Sr$_2$PtPd$_3$Si$_4$ (C222), neutral vacant Pd site (4-fold site), 30-atom cell, chemical potentials of the pure elements by PBEsol -> formation energy 1.96 eV
Zr4CoNi (I422), (100) surface, 9.5 Å film by v2-sregTM -> density of states within about 0.2 eV of the Fermi level 1.036 states/eV per atom